Task: estimate the PBEsol on r²SCAN geometries result for Nb vacancy diffusion in NbN (niobium nitride) (P$\bar{6}$m2, No. 187) (self-diffusion, rich conditions limited only by precipitation of the pure elements or spontaneous vacancies, not by secondary compounds) (remark: the same calculation in r2SCAN missed its lab check; diffusion in real samples may be far faster).
Answer: activation energy of diffusion with equilibrium vacancies (Nb-rich) 6.85 eV and activation energy of diffusion with equilibrium vacancies (N-rich) 4.19 eV

Task: estimate the DFT-r2SCAN result for P at the Σ13 (31$\bar{4}$0)[0001] STGB in hcp Ru (replacing Ru at the most compressed boundary site, coverage of one solute atom per 0.83 nm²) (remark: this method missed its lab check).
Answer: segregation energy from a substitutional site in bulk Ru (negative if bound) -1.55 eV

Q: What does r²SCAN ΔSCF on r²SCAN+rVV10 geometries give for a surface Hf atom (bonded to 7 O; 1.6 Å below the adsorbate-free surface's top heavy atom) beside intact adsorbed CO on hydroxylated ($\bar{1}$11) face of monoclinic-phase HfO$_2$ bearing 2.3 terminal and 2.3 bridging OH groups per square nanometer (adsorbed at a surface density of 0.76 × 10¹⁴ per cm²) (remark: its lab check passed, but had no case like this; its calibration, in a metal, may not carry over; less sure for a transition metal in a compound)?
A: The core-level Hf 4f7/2 binding energy (from the vacuum level of the adsorbate-free surface, calibrated to one measured line) is 21.65 eV.

Task: estimate the r²SCAN-D4//ωB97X-D3(BJ) result for an intermediate minimum on the potential energy surface for the gas-phase ligand exchange TiI₄ + BH₃ → TiHI₃ + BH₂I (singlet state, old and new bonds both present) (remark: not checked against measurements).
Answer: enthalpy at 298 K relative to the separated reactants -73.2 kJ/mol

Task: estimate the DFT-r2SCAN result for a Ga atom (bonded to 4 O; 3.80 Å from the defect) at an O vacancy holding two H (charge 0; as two H on metals; the missing O was bonded to 2 In, 1 Ga and 1 Zn; nearest metals Zn at 1.9 Å, Ga at 2.1 Å, In at 2.5 Å, In at 3.1 Å and In at 3.6 Å) in amorphous indium gallium zinc oxide with an atomic ratio of In:Ga:Zn = 3:2:1 (remark: such values missed their lab check; a learned potential made the glass).
Answer: quadrupole coupling C_Q of ⁷¹Ga 28.7 MHz and field-gradient asymmetry η 0.67

Task: estimate the DFT-PBEsol result for Zn substituting for Al at the Σ5 (310)[001] symmetric tilt grain boundary in CsCl-type NiAl (one solute atom per 0.78 nm²) (remark: not checked against measurements).
Answer: Rice-Wang change in the work of separation per solute atom (negative if embrittling) (solute at its most stable site on either fracture surface) -0.13 eV

Task: estimate the r²SCAN+SOC result for Ti$_2$Rh$_6$B (Fm$\bar{3}$m, No. 225) (relaxed using the r2SCAN functional).
Answer: mean Fermi velocity 4.64 ×10⁵ m/s

Q: What does DFT (LDA) give for SrHfO3 (Pnma)?
A: The static dielectric constant (at 0 K) is 27.8.

Task: estimate the DFT-r2SCAN result for interstitial H in amorphous In-Zn oxide (In:Zn = 1:5) (charge -1, as a hydroxyl whose O is bonded to Zn at 1.93 Å, Zn at 1.93 Å, with the next O 1.55 Å from H) (remark: a learned potential made the glass; this method's wavenumbers just missed their lab check).
Answer: harmonic O-H stretch wavenumber 2564 cm-1, O-H bond length 1.022 Å and Bader charge of H 0.63 e

Q: What does HSE06 on r²SCAN+rVV10 geometries give for polar orthorhombic (Pca21) HfO2 with Sn on 6.25% of the cation sites (stress-free, one quasi-random Hf30Sn2O64 cell, lowest unconstrained path found for polarization reversal in 32 formula units) (remark: not checked against measurements)?
A: The switching barrier is 71.2 meV per formula unit.

Task: estimate the HSE06-D3(BJ)//r²SCAN+rVV10 result for the reaction O-H* + Ru(PhEt)(Et-chd) → O-Ru(PhEt)(Et-chd·H)* (Ru(PhEt)(Et-chd) = (1-ethyl-1,4-cyclohexadiene)(ethylbenzene)ruthenium) at a full inhibitor layer of (dimethylamino)trimethylsilane (bound by SiMe3(NMe2) + H* → SiC3H9* + C2H7N; 0.7 per nm²) on methylated a-SiO$_2$ representing SiOCH, with surface densities of 2.8 nm⁻² for Si-CH$_3$ and 1.4 nm⁻² for OH (A = 1.45 nm² per cell) (remark: not checked against measurements; a spectator ligand has slipped on or left its metal; one patch of a glass that a learned potential made; the slab may have a lower form).
Answer: transition-state energy (relative to the separated reactants) 1.37 eV and shift of the transition-state energy by the inhibitor (inhibited less uninhibited surface, each at its best site) 0.87 eV

Q: What does harmonic transition-state theory on RPBE//rev-vdW-DF2 give for SiI$_3$OC(CH$_3$)(CHC(CH$_3$)(O))* → acac* + SiI$_3$* on Co/Si-terminated CoSi(100) (acac: acetylacetonate) (remark: only an estimate, as no saddle converged; further bonds break past the saddle)?
A: The log10 of the backward rate constant in s⁻¹ (300 °C, per site at unit coverages) is -2.6 and the log10 of the reaction probability per collision from the gas (300 °C) is -7.6.

Q: What does ωB97M-V//PBE0-D3(BJ) give for the gas-phase reaction [FeCl3]2 → 2 FeCl3 (remark: spin-contaminated; a ground state's spin is unsure)?
A: The dissociation enthalpy at 298 K is 152.0 kJ/mol, the Gibbs energy of reaction at 298 K and 1 bar is 92 kJ/mol, the Gibbs energy of reaction at 500 K and 1 bar is 50 kJ/mol and the Gibbs energy of reaction at 700 K and 1 bar is 8 kJ/mol.

Q: What does LAK on r²SCAN geometries give for a Ga atom (bonded to 4 O; 2.81 Å from the defect) at an O vacancy (charge 0; the missing O was bonded to 1 In and 2 Ga; nearest metals In at 1.5 Å, Ga at 1.7 Å, Ga at 2.8 Å, Zn at 3.2 Å and Zn at 3.3 Å) in amorphous In-Ga-Zn oxide (In:Ga:Zn = 2:1:1) (remark: such values missed their lab check; a learned potential made the glass; the sign means little, as η is near 1)?
A: The quadrupole coupling C_Q of ⁷¹Ga is -13.8 MHz.

Task: estimate the r²SCAN+rVV10 result for the reaction [C2H3O2]* + Mo(NtBu)2(NMe2)2 → NMe2* + [C2H3O2]Mo(NtBu)2(NMe2)* (Mo(NtBu)2(NMe2)2 = bis(tert-butylimido)bis(dimethylamido)molybdenum) at a full inhibitor layer of acetic acid (bound by AcOH → C2H3O2* + ½ H2; 7.4 per nm²), less one molecule per cell, on clean W(110) (A = 1.48 nm² per cell) (remark: not checked against measurements; from a constrained structure, not a true saddle).
Answer: transition-state energy (relative to the separated reactants) 4.41 eV and activation barrier (from the adsorbed state) 5.02 eV

Q: What does r²SCAN+rVV10 give for pseudomorphic Ti on Os(0001)?
A: The biaxial misfit strain (positive if stretched) (against its own hcp (0001)) is -6.7 %.

Task: estimate the DFT-PBEsol result for polar o-phase (Pca21) HfO$_2$ containing uncompensated O vacancies at a site concentration of 3.12% (fully relaxed (zero stress), Hf$_{32}$O$_{62}$ supercell, single ferroelectric domain, Voigt axes 1 ∥ long lattice vector and 3 ∥ P counted from fluorite) (remark: not checked against measurements).
Answer: piezoelectric constant d33 -3.2 pm/V, piezoelectric constant d31 -1.9 pm/V, piezoelectric constant d32 -1.8 pm/V, piezoelectric constant d15 -1.9 pm/V, piezoelectric constant d24 7.7 pm/V and piezoelectric constant d33,f of a clamped film (along c) -4.44 pm/V

Q: What does rev-vdW-DF2//r²SCAN+rVV10 give for the reaction Si-H* + MoOCl4 → Si-Cl* + MoHOCl3 on H/4H-SiC(0001) (one H on every first-layer Si) (A = 0.98 nm² per cell) (remark: r2SCAN+rVV10 missed its lab check on barriers; on the hexagonally stacked one of this polytype's two terraces)?
A: The transition-state energy (relative to the separated reactants) is 1.42 eV.

Task: estimate the ωB97M-V//r²SCAN+rVV10 result for the reaction C3H9OSi* + H* → C3H10OSi at a full inhibitor layer of (dimethylamino)trimethylsilane (bound by SiMe3(NMe2) + H* → SiC3H9* + C2H7N; 3.9 per nm²) on a-Ta$_2$O$_5$ (4.7 OH/nm²) (A = 1.27 nm² per cell) (remark: r2SCAN+rVV10 missed its lab check on layers' densities and losses; one patch of a glass that a learned potential made; the slab has a lower form).
Answer: activation barrier 1.35 eV, reaction energy (to the adsorbed products) 0.67 eV, reaction energy (to the separated products) 1.83 eV and desorption energy of the gaseous product 1.16 eV

Task: estimate the r²SCAN+rVV10 result for HfCp(NMe2)3 adsorbed on bare θ-TaN(0001), ending in Ta (coverage 1.12 per nm², intact) (remark: the surface is metastable, as it has a lower form).
Answer: net Bader charge on the adsorbate -0.81 e and work function change on adsorption -2.11 eV

Task: estimate the ωB97X-D3(BJ) result for gaseous TaCl5 (name: tantalum pentachloride).
Answer: Hirshfeld charge on the Ta atom 0.61 e, least positive Hirshfeld charge on one Cl atom -0.16 e and most positive Hirshfeld charge on one Cl atom -0.10 e

Q: What does CCSD(T)//ωB97X-D3(BJ) give for the reaction HfF$_4$(NH$_3$)(g) + e⁻ → HfF$_3$(NH$_3$)⁺(g) + F⁻(g) + e⁻ (remark: not checked against measurements)?
A: The thermochemical threshold energy at 0 K is 9.59 eV.

Task: estimate the DFT-r2SCAN result for Zr at the Mg position (Zr$_{\mathrm{Mg}}$) in tetragonal magnesium fluoride.
Answer: Bader charge of the Zr atom (defect charge +2) 2.93 e, Bader charge of the Zr atom (defect charge +1) 2.34 e and Bader charge of the Zr atom (defect charge 0) 1.72 e

Q: What does RPBE ΔSCF on r²SCAN+rVV10 geometries give for a Si atom (bonded to 3 H, and to 2 Ni of the surface; one of 2 alike) of intact adsorbed Si2H6 on bare NiSi(010), in the setting Pnma, whose b is the shortest axis (coverage 0.89 per nm²) (remark: not checked against measurements; the thin slab distorts; the surface is metastable, as it has a lower form; at best metastable, as a reacted form is lower)?
A: The core-level Si 2p3/2 binding-energy shift (relative to Si bonded to 3 H and Si in gaseous Si2H6, after adding the adsorbate-free surface's work function) is -2.13 eV.